Calculated properties

compound & symmetry & case & method & remark & a$_{iso}$(²⁷Al) [MHz] & b(²⁷Al) = (A$_∥$ − A$_{iso}$)/2 [MHz] \\
\hline
wurtzite AlN & P63mc & Ti on Al's site, charge -1, spin 1, about C3v symmetry, nucleus: Al with 4 N at 1.84 to 1.92 Å, 3.22 Å from the atom with the most spin, mean of 3 alike & DD-PBE0 on HSE06 geometries & the isotropic part lacks core polarization & 2.57 & -0.30 \\